{"formula": "MoSBr3", "sg": "C2/c", "xc": "r2SCAN+U+rVV10", "energy above hull [meV/atom]": 144, "density [g/cm³]": 4.50}
{"formula": "CoPSe", "sg": "Pca21", "xc": "r2SCAN", "nearest neighbours (Co–P) [Å]": 2.24, "nearest neighbours (P–Se) [Å]": 2.31}
{"formula": "GaIn5Sr", "sg": "P4/mmm", "xc": "r2SCAN", "nearest neighbours (In–Ga) [Å]": 2.93, "nearest neighbours (In–In) [Å]": 3.13, "nearest neighbours (Sr–In) [Å]": 3.38}
{"formula": "Ca2FeZnN", "sg": "P4/mmm", "xc": "r2SCAN", "absorption of a small sphere in water (400 to 700 nm) [μm²/μm³]": 27, "absorption of a small sphere in water (700 to 1350 nm) [μm²/μm³]": 11}
{"formula": "Ni7ScCa2P3", "sg": "I-4m2", "xc": "r2SCAN", "quadrupole coupling size (Sc) [MHz]": 6.58, "highest NQR line (Sc) [MHz]": 1.41}
{"formula": "Fe2CrMgB4", "sg": "Pmmm", "xc": "r2SCAN", "shear modulus [GPa]": 136, "Young's modulus [GPa]": 320, "Poisson ratio": 0.17, "density [g/cm³]": 5.28, "hydrostatic bulk modulus [GPa]": 162, "universal anisotropy index": 0.13}
{"formula": "CaAg2S2", "sg": "P-3m1", "xc": "r2SCAN", "energy of formation [eV per atom]": -1.04}
{"formula": "AuFr3S2", "sg": "R-3c", "xc": "r2SCAN+rVV10", "volume [Å³ per atom]": 41.2}
{"formula": "NiCoAs2", "sg": "P-3m1", "xc": "r2SCAN", "interband ε2 (3 eV)": 7.7, "interband ε2 (5 eV)": 13}
{"formula": "Sn2Au4AgBa", "sg": "R-3m", "xc": "r2SCAN", "electrons per atom (filled shells, Ba 5p)": 6.0, "band centre from the Fermi level (filled shells, Ba 5p) [eV]": -13.66, "electrons per atom (filled shells, Ag 4d)": 9.9, "band centre from the Fermi level (filled shells, Ag 4d) [eV]": -4.69, "electrons per atom (filled shells, Au 5d)": 9.7, "band centre from the Fermi level (filled shells, Au 5d) [eV]": -4.51}
{"formula": "SnPdNiLaSb", "sg": "P4/nmm", "case": "119Sn Mössbauer spectroscopy", "xc": "r2SCAN", "isomer shift against CaSnO3 or SnO2 (Sn) [mm/s]": 1.78, "quadrupole splitting (Sn) [mm/s]": 1.24, "field gradient Vzz (Sn) [×10²¹ V/m²]": -14.9, "field gradient's asymmetry (Sn)": 0.00}
{"formula": "ErPm3Na4S8", "sg": "R-3m", "xc": "r2SCAN", "volume [Å³ per atom]": 23.6}
{"formula": "BiRh2La5", "sg": "I4/mcm", "xc": "r2SCAN", "net spin moment (with spin-orbit coupling) [μB per formula unit]": 0.77}
{"formula": "ScAg2F6", "sg": "Pnnm", "xc": "r2SCAN", "states at the Fermi level per eV per atom of its element (Ag 4d)": 0.33, "states at the Fermi level per eV per atom of its element (Sc 3d)": 0.013, "states at the Fermi level per eV per atom of its element (F 2p)": 0.038}
{"formula": "ScMgSn4", "sg": "I4/mcm", "xc": "r2SCAN", "states at the Fermi level [per eV per atom]": 0.54}
{"formula": "D03 GaFe3", "xc": "r2SCAN + spin-orbit coupling", "spin magnetisation [T]": 1.85}
{"formula": "Fe3Cu2P6TeO24", "sg": "P1", "xc": "r2SCAN+U", "volume [Å³ per atom]": 12.3}
{"formula": "AlLa4Ge", "sg": "F-43m", "xc": "r2SCAN", "nearest neighbours (La–Ge) [Å]": 3.04, "nearest neighbours (Al–Al) [Å]": 3.06, "nearest neighbours (La–Al) [Å]": 3.41}
{"formula": "UPaK2S6", "sg": "P4/mmm", "xc": "r2SCAN+rVV10", "nearest neighbours (U–S) [Å]": 2.59, "nearest neighbours (Pa–S) [Å]": 2.60, "nearest neighbours (K–S) [Å]": 3.67}
{"formula": "Au2Se3", "sg": "C2/c", "xc": "r2SCAN+rVV10", "mean Bader basin volume (Au) [Å³]": 22.7, "mean Bader basin volume (Se) [Å³]": 25.8}
{"formula": "Fe6IrGe", "sg": "P4/mmm", "xc": "r2SCAN", "colour CIELAB (L*)": 81, "colour CIELAB (a*)": 2, "colour CIELAB (b*)": 4, "colour CIELAB (C*)": 4}
{"formula": "ZnZr2Si", "sg": "P21/m", "xc": "r2SCAN", "permittivity at 633 nm (ε1)": 3.8, "permittivity at 633 nm (ε2)": 15}
{"formula": "Ga2ZnTeO6", "sg": "C2/c", "xc": "r2SCAN", "calculated least direct gap [eV]": 3.34, "calculated band gap with spin-orbit coupling [eV]": 3.29}
{"formula": "Ti6PtSb2", "sg": "P-62m", "xc": "r2SCAN", "shear modulus [GPa]": 64.3, "Young's modulus [GPa]": 166, "Poisson ratio": 0.29, "density [g/cm³]": 7.41, "hydrostatic bulk modulus [GPa]": 132, "universal anisotropy index": 0.22}
{"formula": "BaIrCuZn", "sg": "R3m", "xc": "r2SCAN", "energy of formation [eV per atom]": -0.23}
{"formula": "CuRh4La", "sg": "P-6m2", "xc": "r2SCAN", "absorption of a small sphere in water (400 to 700 nm) [μm²/μm³]": 13, "absorption of a small sphere in water (700 to 1350 nm) [μm²/μm³]": 3.6}
{"formula": "Ga6Fe6Sc", "sg": "Immm", "xc": "r2SCAN", "magnetisation [T]": 0.84, "spin polarisation at Fermi level [%]": 53}
{"formula": "NiNbY", "sg": "Pmmn", "xc": "r2SCAN", "width of hyperbolic range [eV]": 0.00, "mean interband ε2 from 800 to 2500 nm": 51}
{"formula": "In4Pd2LaSr", "sg": "Amm2", "xc": "r2SCAN", "shear modulus [GPa]": 25.3, "Young's modulus [GPa]": 67.1, "Poisson ratio": 0.33, "density [g/cm³]": 7.71, "hydrostatic bulk modulus [GPa]": 61.9, "universal anisotropy index": 1.2}
{"formula": "NpMgBa2O6", "sg": "Fm-3m", "xc": "r2SCAN+U", "electrons per atom (filled shells, Ba 5p)": 5.9, "band centre from the valence band top (filled shells, Ba 5p) [eV]": -10.63, "electrons per atom (filled shells, Np 6d)": 1.8, "band centre from the valence band top (filled shells, Np 6d) [eV]": -2.87, "electrons per atom (filled shells, Np 5f)": 3.6, "band centre from the valence band top (filled shells, Np 5f) [eV]": -1.27}
{"formula": "Sr4AsSe2Cl", "sg": "I4/mmm", "xc": "r2SCAN+rVV10", "energy above hull [meV/atom]": 3, "cohesive energy [eV/atom]": 4.39, "density [g/cm³]": 4.24}
{"formula": "Ti3NSe", "sg": "Cmcm", "xc": "r2SCAN", "unscreened plasma energy of free electrons [eV]": 3.30, "least unscreened plasma energy over polarisations [eV]": 2.73, "lowest plasmon [eV]": 20.65, "plasmonic quality −ε1/ε2 at 633 nm": 0.11, "sunlight absorbed by an opaque piece [%]": 41, "daylight through a 10 nm film [%]": 24}